Simulation summary

According to optB88-vdW//rev-vdW-DF2, the elementary step CH3CHCHCH2* + * → CH2CHCHCH2* + H* on Rh(211) (remark: not checked against measurements) has a ΔE_rxn (species adsorbed separately) of -0.29 eV. At the HSE06-D3(BJ)//r²SCAN+rVV10 with a ωB97M-V cluster correction level, the reaction NH2* → NH* + H* (decomposition of an adsorbed fragment; the group's H moves to a surface C atom that is two bonds from its site) at two neighbouring atoms of a step's edge (C-NH2 and bare C) on stepped (0001) surface of 4H-SiC (bilayer step height), all other surface sites capped by H (surface cell area 2.62 nm²) (remark: not checked against measurements; the reference surface relaxed to a lower form) shows a reaction energy of -0.35 eV. According to RPBE//rev-vdW-DF2, (CH3)3CN* → CH3C(CH3)N* + CH3* on hex. MoSi2(10-11) (Si-term.) (remark: not checked against measurements) has a ΔE_rxn (species adsorbed separately) of -0.47 eV. According to RPBE//rev-vdW-DF2, Al(CH3)3Cl(ads) → Al(CH3)2Cl(ads) + CH3(ads) on mixed-terminated (Al/Rh) RhAl(110) (remark: this method puts whole depositions too far uphill; a pose with a barely broken bond is lower) has a ΔE_rxn (species adsorbed separately) of -0.73 eV. According to rev-vdW-DF2, AlCl2(ads) → AlCl(ads) + Cl(ads) on IrAl(110) with mixed Al/Ir termination (remark: this method puts whole depositions too far uphill) has a ΔE_rxn (species adsorbed separately) of 0.11 eV. At the rev-vdW-DF2 level, Ti(NH3)I(ads) → TiI(ads) + NH3(ads) on mixed-terminated (N/Ti) TiN(100) (remark: this method puts whole depositions too far uphill) shows a ΔE_rxn (species adsorbed separately) of 0.37 eV. At the RPBE//rev-vdW-DF2 level, the reaction SiH3N(CH3)2* → N(CH3)2* + SiH3* on Si-terminated C54-TiSi2(111) (remark: not checked against measurements) shows a ΔE_rxn (species adsorbed separately) of 0.02 eV. At the optB88-vdW//rev-vdW-DF2 level, the dissociation of SiH2N(C(CH3)(NCH(CH3)2))(CH(CH3)2)* into SiHN(C(CH3)(NCH(CH3)2))(CH(CH3)2)* and H* on the Cu(111) surface (remark: not checked against measurements) shows a ΔE_rxn (species adsorbed separately) of 0.28 eV. At the r²SCAN+rVV10//rev-vdW-DF2 level, the reaction MoH2(EtCp)2* + O* → MoH2(cyclo[C(CH2CH2)CHCHCHCH])(EtCp)* + OH* on Mo(110) (remark: this method puts whole depositions too far uphill) shows a ΔE_rxn (species adsorbed separately) of 0.62 eV. At the optB88-vdW//r²SCAN+rVV10 level, the reaction O-H* + GaMe3 → O-GaMe2* + CH4 (GaMe3 = trimethylgallium) on amorphous HfO2 surface bearing 6.7 OH groups per nm² (1.19 nm² surface unit cell) (remark: not checked against measurements; one patch of a glass that a learned potential made) shows an energy change of reaction from isolated reactants to adsorbed products of -2.31 eV, a reaction energy including product desorption, relative to the separated reactants of -2.05 eV and an energy required to desorb the gaseous product of 0.26 eV. According to rev-vdW-DF2, the reaction Ru(C2H5)Cp(CO)2* + O* → Ru(C2H5)Cp(CO)* + CO2* on Ru(10-15) (remark: this method puts whole depositions too far uphill) has a ΔE_rxn (species adsorbed separately) of -0.78 eV. According to rev-vdW-DF2//r²SCAN+rVV10, the reaction [C4H12NSi]* + Mo(PhEt)2 → [C4H12NSi]Mo(PhEt)* + PhEt (Mo(PhEt)2 = bis(ethylbenzene)molybdenum) at a full inhibitor layer of bis(dimethylamino)dimethylsilane (bound by SiMe2(NMe2)2 + H* → SiC4H12N* + C2H7N; 2.1 per nm²), less one molecule per cell, on amorphous SiO2 surface bearing 4.1 OH groups per nm² (1.45 nm² surface unit cell) (remark: not checked against measurements; one patch of a glass that a learned potential made; the reference layer relaxed to a lower form; the slab has a lower form) has an energy change of reaction from isolated reactants to adsorbed products of 1.28 eV and a reaction energy including product desorption, relative to the separated reactants of 1.66 eV. According to RPBE//rev-vdW-DF2, the elementary step CH3C(CH3)OH* + * → CH3C(CH3)O* + H* on Ni(111) (remark: not checked against measurements) has a ΔE_rxn (species adsorbed separately) of -0.39 eV. At the optB88-vdW//rev-vdW-DF2 level, CH2NH* dissociation into CH2* and NH* on the Al-terminated θ-CuAl2(001) surface (remark: not checked against measurements) shows a ΔE_rxn (species adsorbed separately) of -1.02 eV. According to ωB97M-V//r²SCAN+rVV10, the reaction WCl5 → WCl4* + Cl* on amorphous Al2O3 surface bearing 7.2 OH groups per nm² (1.11 nm² surface unit cell) (remark: not checked against measurements; one patch of a glass that a learned potential made; other bonds change too; the product is barely a minimum; the slab has a lower form) has an energy change of reaction from isolated reactants to adsorbed products of -1.97 eV. At the r²SCAN on r²SCAN+rVV10 geometries level, the reaction Si-O + H2 → Si-H + H-O of one molecule with one Si-O bond in fluorinated silicate glass (SiOF) containing 7 at.% F (Si36F8O68 cell) (avg. over 3 typical bond sites) (remark: the same calculation in r2SCAN+rVV10 missed its lab check on reaction energies; the glass is a bond-switching model) shows a ΔE_rxn (vs. free molecule + empty glass, negative = favourable) of 1.30 eV. According to rev-vdW-DF2//r²SCAN+rVV10, the reaction MoCl5 → MoCl4* + Cl* at a full inhibitor layer of acetic acid (bound by AcOH → C2H3O2* + ½ H2; 7.4 per nm²), less one molecule per cell, on bare W(110) (1.48 nm² cell) (remark: not checked against measurements; a product has no bond to the surface, and might desorb; the inhibitors move aside, over an unknown barrier) has an energy change of reaction from isolated reactants to adsorbed products of -1.33 eV. At the rev-vdW-DF2//r²SCAN+rVV10 level, the etch step *ReCl + *Cl → ReCl2(g) (the Re is an adatom, and takes Cl from the terrace) on (0001) surface of rhenium carrying 3.8 Cl per nm² on the terrace (surface unit cell of 1.05 nm²) (remark: not checked against measurements) shows a ΔE to the adsorbed final state, prior to desorption of -0.01 eV and an E_rxn to the adsorbed product (lowest-energy configuration found) of -0.08 eV. According to r²SCAN+rVV10//rev-vdW-DF2, the reaction Al(CH3CH(CH2)CH3)2* → Al(CH3CH(CH2)CH3)* + CH3CH(CH2)CH3* on Al-terminated γ-TiAl(110) (remark: this method puts whole depositions too far uphill; the slab's lower magnetic state isn't used) has a ΔE_rxn (species adsorbed separately) of -0.05 eV. At the optB88-vdW//rev-vdW-DF2 level, CH3CH(CH3)NCH2(ads) → CH3CH(CH3)NCH(ads) + H(ads) on NiSi(111) with mixed Ni/Si termination (remark: not checked against measurements) shows a ΔE_rxn (species adsorbed separately) of 0.08 eV. At the optB88-vdW//r²SCAN+rVV10 level, the reaction aniline → NHPh* + H* (by N-H scission) on Co(0001)-(1×1)-H with H in fcc sites (0.84 nm² surface unit cell) (remark: not checked against measurements) shows an energy change of reaction from isolated reactants to adsorbed products of 1.20 eV. At the rev-vdW-DF2 on r²SCAN+rVV10 geometries level, the reaction Si-O + HF → Si-F + H-O of one molecule with one Si-O bond in amorphous SiO_x network with stoichiometry x = 1.75 (represented by Si40O70) (one bond chosen as representative, 1.62 Å long, coordination 4 O at the attacked Si and 2 Si at the leaving O, angle at that O 135°) (remark: the same calculation in r2SCAN+rVV10 missed its lab check on reaction energies; the glass is a bond-switching model; the attacked bond doesn't fully break) shows a ΔE_rxn (vs. free molecule + empty glass, negative = favourable) of 0.72 eV. At the optB88-vdW//rev-vdW-DF2 level, the reaction NbCl5* + SiI3* → NbCl4* + SiClI3* on Si-terminated NbSi2(10-12) (remark: this method puts whole depositions too far uphill) shows a ΔE_rxn (species adsorbed separately) of 0.75 eV. At the ωB97M-V//r²SCAN+rVV10 level, the reaction H(g) + H* → H2(g) (abstraction by a radical) at a surface Si atom on H-terminated Si(001)-(2×1) under +1.5% biaxial strain (surface cell area 2.44 nm²) (remark: not checked against measurements) shows an E_rxn (separated products vs. separated reactants) of -1.00 eV, a reaction energy to the adsorbed product state, referenced to the separated reactants, before desorption of -1.03 eV and an energy of desorption of the gaseous product of 0.04 eV. According to optB88-vdW//r²SCAN+rVV10, the reaction N-H* + Si3H8 → N-SiH(SiH3)2* + H2 on a-Si3N4 with 4.3 NH2/nm² and 4.3 NH/nm² (1.16 nm² surface unit cell) (remark: not checked against measurements; its edge-sharing tetrahedra may be unusually reactive; one patch of a glass that a learned potential made; the slab has a lower form) has an energy change of reaction from isolated reactants to adsorbed products of -0.90 eV, a reaction energy including product desorption, relative to the separated reactants of -0.78 eV and an energy required to desorb the gaseous product of 0.12 eV. At the r²SCAN+rVV10//rev-vdW-DF2 level, the elementary step *NH3 + *I → *NH2 + *HI on the Si-terminated RhSi(011) surface (MnP structure, b < a < c) (remark: not checked against measurements) shows a ΔE_rxn (species adsorbed separately) of 1.31 eV. At the RPBE//rev-vdW-DF2 level, the reaction NO* → N* + O* on Ni-terminated δ-Ni2Si(100) (axes b < a < c) (remark: not checked against measurements) shows a ΔE_rxn (species adsorbed separately) of -0.91 eV. According to r²SCAN on r²SCAN+rVV10 geometries, the reaction Si-O + H2O → Si-OH + H-O of one molecule with one Si-O bond in amorphous CaMgSi2O6 (at one 1.91 Å bond picked for a low product, with the attacked Si bonded to 5 O, and the leaving O to 2 Si and 1 Mg at angles of 93° and 138° to the bond) (remark: the same calculation in r2SCAN+rVV10 missed its lab check on reaction energies; a learned potential made the glass; other bonds change too; the search is unsure in glasses with a metal) has a ΔE_rxn (vs. free molecule + empty glass, negative = favourable) of -0.84 eV. According to optB88-vdW//rev-vdW-DF2, the Langmuir–Hinshelwood reaction between Ti(CH3)2* and H* giving Ti(CH3)* and CH4* on Si-terminated TiSi(210) (axis convention b < c < a) (remark: this method puts whole depositions too far uphill) has a ΔE_rxn (species adsorbed separately) of 0.36 eV. At the r²SCAN+rVV10//rev-vdW-DF2 level, Al(CH3)2* + CoCl2* -> Al(CH3)2Cl* + CoCl* on Al/Co-terminated CoAl (110) (remark: this method puts whole depositions too far uphill; the energy of spin polarization is rev-vdW-DF2's; the program warned about an electronic state; the slab's lower magnetic state isn't used) shows a ΔE_rxn (species adsorbed separately) of -0.16 eV. At the rev-vdW-DF2 level, the conversion of adsorbed Al(CH3)3 and adsorbed TaF5 into adsorbed Al(CH3)3F and adsorbed TaF4 on Al-terminated Al3Ta(110) (remark: this method puts whole depositions too far uphill) shows a ΔE_rxn (species adsorbed separately) of -0.08 eV. At the rev-vdW-DF2 level, the reaction Co(Me-amd)* → Co* + Me-amd* on Co/Si-terminated CoSi(100) (Me-amd: N,N'-dimethylacetamidinate) (remark: this method puts whole depositions too far uphill) shows a ΔE_rxn (species adsorbed separately) of 0.34 eV.